formula & space group & system & method & result \\
\hline
cubic ordered CsBr$_{0.25}$Cl$_{0.75}$ & Im-3m & - & PET-OMat-S (machine-learned potential) & K$_{0}$ 14 GPa \\
Ti$_{2}$Sn$_{2}$S$_{4}$TeSe$_{3}$ & - & two-dimensional crystal & r2SCAN+D3(BJ)-ATM & N(E) within ~0.4 eV of E$_{F}$ 0.248 states/eV per atom; mixing energy relative to isostructural TiSnS$_{2}$Se$_{2}$ and TiSnS$_{2}$Te$_{2}$ sheets 3.676 meV atom⁻¹ \\
Ta2WCN2 & Amm2 & (010) surface, 8.8 Å film & GGA-PBEsol & average distance from each atom to its closest neighbor 2.138 Å; z$_{max}$ − z$_{min}$ of the slab's atomic positions 7.202 Å; shortest interatomic distance d$_{min}$ 2.041 Å \\
(100)-oriented γ-TiCu surface & - & 7.8 Å film & PW91 & N(E) within ~0.2 eV of E$_{F}$ 0.972 states/eV per atom \\